Simulation summary

At the r²SCAN level, AgHg2Te2I (Cm, No. 8) shows an E_f of -0.2 eV/atom.